Computed values

NiP$_{3}$ (Im-3), structure optimized with r2SCAN | r²SCAN | mean Fermi velocity: 3.12 ×10⁵ m/s
isolated neutral Sc–Ta diatomic system, lowest electronic state found, relative to the separated-atom limit | scalar-relativistic PBE0 (remark: not checked against measurements) | interaction energy (0.7 Å apart): 620.8 eV | interaction energy (0.8 Å apart): 364.7 eV | interaction energy (0.9 Å apart): 219.0 eV
the reaction CH2C(O)CHCHCHCH* + O* → CHCHCHCHC(CH)O* + OH* on Ir(211) | harmonic transition-state theory on RPBE//rev-vdW-DF2 (remark: a much lower path may exist) | log10 of the forward rate constant in s⁻¹ (200 °C, per site at unit coverages): -6.8 | log10 of the forward rate constant in s⁻¹ (300 °C, per site at unit coverages): -3.2 | log10 of the forward rate constant in s⁻¹ (400 °C, per site at unit coverages): -0.7 | log10 of the backward rate constant in s⁻¹ (300 °C, per site at unit coverages): -2.1
(0001) surface of β-Si$_{3}$N$_{4}$ with NH$_{2}$ and NH coverages of 6.0 and 6.0 nm⁻², Ga atom (bonded to 3 C, and to N of the surface) of intact adsorbed GaEt3, at a coverage of 0.67/nm² | PBEsol ΔSCF on r2SCAN+rVV10 geometries (remark: not checked against measurements) | core-level Ga 2p3/2 binding-energy shift (relative to Ga bonded to 3 C in gaseous GaEt3): -2.95 eV
wurtzite Al0.67Sc0.33N with Ca on 2.08% of the cation sites and Hf on 2.08% of the cation sites, stress-free, one quasi-random Al30Sc16HfCaN48 cell, uniform polarization reversal through the layered hexagonal structure | PBEsol (remark: the same calculation in r2SCAN+rVV10 missed its lab check; real films switch at far lower fields) | intrinsic coercive field from the path's steepest slope (forward): 8.0 MV/cm | intrinsic coercive field from the path's steepest slope (backward): 7.6 MV/cm
alpha-Al2O3 (R-3c), interstitial C, charge +4, no free-carrier scattering, 1e20 defects/cm³, 300 K, relaxation-time approximation | r2SCAN + T-matrix and Boltzmann transport (remark: this method missed its lab check on dopants that give free carriers; the defect's scattering is probably a little low) | phonon frequency (below which 50% of the heat is carried): 3.9 THz | phonon mean free path (below which 50% of the heat is carried): 80 nm
ionizing collision of an electron with a free SiBrI molecule producing SiI + Br⁺ + 2e | r2SCAN-D4//ωB97X-D3(BJ) (remark: not checked against measurements) | thermochemical threshold energy at 0 K: 15.45 eV
H adsorbed on free-standing monolayer 1T-PtS$_{2}$ | rev-vdW-DF2 (remark: not checked against measurements) | formation energy when neutral (from H2 gas): 0.83 eV
CuAl$_{2}$ (I4/mcm), vacancy-mediated migration of germanium, occupying the Al lattice site, associated with a missing Al atom | PBEsol on r2SCAN geometries (remark: the same calculation in r2SCAN missed its lab check) | activation energy of diffusion at a fixed vacancy concentration: 0.64 eV
gas-phase dissociative ionization e⁻ + Ga(allyl)Me2 → Ga(allyl)Me⁺ + CH3 + 2 e⁻ | B2GP-PLYP-D3(BJ)//ωB97X-D3(BJ) (remark: not checked against measurements) | thermochemical threshold energy at 0 K: 9.02 eV
first transition state in the aqueous cleavage of the Si-O bond of Si(OH)3-OAl(OH)3⁻ (a cluster model of a silicate of Al) by acid hydrolysis with H3O⁺, 3 further explicit waters, etchant at 1 mol/L, associative path; at this point: Si-O forms and H transfer | B3LYP-D4/C-PCM | Si-O distance (bond to the leaving group): 1.747 Å | magnitude of the imaginary frequency: 138 cm-1 | Si-O distance (forming bond): 2.278 Å | angle between the forming bond and the bond to the leaving group: 178 degrees
Ru substituting for one Al atom at a depth of 2.5 Å in Al/Sc-terminated Al$_{3}$Sc(111) | rev-vdW-DF2 (remark: this method missed its lab check on pure metals) | substitution energy (Ru taken from solid Ru, Al returned to solid Al): -0.03 eV | segregation energy (from the like site 4.9 Å deep, negative if this site is favored): 0.05 eV